Calculated properties

substitutional Co on the Si site at the coherent C54 TiSi2(001)/O-terminated α-quartz SiO2(0001) interface, one solute atom in 0.59 nm², cells matched 1:1 at the surfaces, in-plane twist 0.1°, SiO2 strains -2.9% and -3.4%, abc setting ordered shortest to longest by RPBE (remark: not checked against measurements; an idealized interface, with no sites tried inside the SiO2) => segregation energy from a substitutional site in bulk TiSi2 (negative if bound) (most stable site) -1.66 eV
Mo_Si substitutional defect at the (131) twin boundary in C54-type TiSi2, substituted atom: Si, distance to boundary plane: 1.4 Å, area per solute: 0.73 nm², axis convention: a < b < c by r²SCAN (remark: not checked against measurements) => segregation energy from a substitutional site in bulk TiSi2 (negative if bound) -0.62 eV